With DFT-r2SCAN, we obtain for IrSrSi2 (Cmcm, no. 63) a computed band gap of 0.0 eV.